Task: estimate the HSE12s result for the (10-10) facet of Mo2PtC in P-3m1, No. 164 (film thickness 10.0 Å).
Answer: calculated bandgap energy 0.00 eV

Q: What does r²SCANh give for NaLiCaBr4 in Cm, No. 8?
A: The calculated bandgap energy is 5.90 eV.

Task: estimate the HSE06 hybrid DFT result for InAsF6 in R-3, No. 148.
Answer: calculated bandgap energy 5.25 eV

Q: What does HSE12 give for FeCo5Ni12 in Cmmm, No. 65?
A: The calculated bandgap energy is 0.00 eV.